strontium zinc oxide (SrZnO2) (Pna21)
functional: r²SCAN
bulk over shear modulus: 4.96
longitudinal sound speed: 4.85 km/s
transverse sound speed: 1.93 km/s
mean sound speed: 2.19 km/s
Debye temperature: 261 K
minimum lattice thermal conductivity: 0.77 W/(m K)